First-principles data

Calculations on an O atom (in CH4GaO; bonded to H and Ga; accepting an H bond from O, donating an H bond to O) of the adsorbed product of the step O-GaMe2* + H2O → O-GaMe(OH)* + CH4 (earlier: GaMe3 binds at O-H and loses Me as CH4) on hydroxylated rutile SnO2(110) with 4.7 terminal and 4.7 bridging OH per nm² (coverage = 0.78/nm2) with r²SCAN+rVV10 (remark: the product may have lower forms) yield a bond length d(O-H) of 0.99 Å, a bond length d(O-Ga) of 1.84 Å, an acceptor···H separation in the H bond accepted from O–H of 1.35 Å, a d(H···O) of the donated H-bond of 1.69 Å and a height above the topmost non-hydrogen atom of the adsorbate-free surface of 1.1 Å.
Calculations on the etch step (*Si)2(*SiH)Si• + HBr(g) → (*Si)2(*SiH)SiBr + H(g) (the dangling bond taking Br from HBr) on H-terminated Si(100)-(2×1) (one H per dimer atom) (in-plane cell area of 1.18 nm²) with HSE06-D3(BJ)//r²SCAN+rVV10 (remark: its k-points omit Γ, so the gap may be too wide) yield a calculated Eg of the thin slab before reaction, surface states included of 1.47 eV, a position of the slab's highest filled level prior to reaction, with the vacuum level set to zero of -5.29 eV, an E_LUMO (slab, before reaction, vs. vacuum) of -3.82 eV, a calculated band gap of the thin slab at the transition state, including surface states of 1.97 eV, a calculated electronic band gap of the thin slab model at the end of the step, including surface states, with any evolved gas removed of 2.10 eV and a top of the slab's occupied states relative to vacuum at the end of the step, with any evolved gas removed of -5.71 eV.
Calculations on the gas-phase dissociative ionization e⁻ + AlMe2(OPh) → AlMe2⁺ + OPh + 2 e⁻ with CCSD(T)//ωB97X-D3(BJ) (remark: not checked against measurements) yield a reaction threshold energy from thermochemistry at 0 K of 10.64 eV.
Calculations on a vanadium substitutional on silicon in 3C-SiC (F-43m, No. 216) (spin magnetic moments of 0 and 1 μB in charge states +1 and 0, respectively) with HISS (remark: such values missed their lab check) yield an Eem^vert (e⁻ capture, initial q = +1) of 1.23 eV, an E_abs for electron photoemission to the conduction band from q = 0 (vertical) of 2.02 eV, a vertical emission energy for radiative capture of a hole by the defect in charge state 0 of 0.73 eV and a Franck-Condon photoionization energy for hole release from charge +1 of 1.52 eV.
With HSE06, we obtain for a rhenium substitutional on silicon in low quartz (SiO2) (charge +1, spin 1, about C2 symmetry, nucleus: Si with 4 O at 1.60 to 1.66 Å, 3.21 Å from the atom with the most spin, mean of 2 alike) (remark: the isotropic part lacks core polarization) a Si-29 contact hyperfine constant of -10.8 MHz and a ²⁹Si anisotropic HFCC A_aniso (A∥ = A_iso + 2A_aniso) of -1.24 MHz.
Calculations on the band of the skeletal bend at CH bonded to two C and Pt (mixed with the rock of CH2 bonded to C and Ru; antisymmetric Pt-C stretch of CH3 bonded to Pt; one mode per cell) at the reacting site after the step Pt(MeCp)Me3 → C9H15Pt* + H* (Pt(MeCp)Me3 dissociates at a C-H bond of the ring's methyl) on Ru(0001)-(2×2)-O (hcp hollow, 1/4 ML) (simulation cell of 1.0 nm²) with r²SCAN+rVV10 (remark: the product may have lower forms) yield a participation of the named motion in the band of 34 %.
With B3LYP-D4/C-PCM, we obtain for the intermediate in the aqueous oxidation of the Si-Si bond of SiH(SiH3)F-SiH3 (a cluster model of silicon) by ClO⁻ (3 further explicit waters, etchant at 1 mol/L, multistep oxidation; at this point: adduct) a Si-Si bond distance (bond to the leaving group) of 2.364 Å, a d(Si–O) of the new bond of 1.939 Å and a ∠(new bond, bond to LG) of 86 degrees.
Calculations on an ordered monolayer of the carboxylic acid C11H5F17O2 (R-COOH → RCOO* + ½ H2, R = 1H,1H,2H,2H-perfluorodecyl) on W(110) (clean surface) (1-molecule cell, 2.83 molecules/nm²) with BEEF-vdW on rev-vdW-DF2 geometries (remark: this kind of calculation missed its lab check; such changes were mostly too negative; a carboxylate has bent over, and binds through its carbon too) yield a work function change upon coating of 0.64 eV.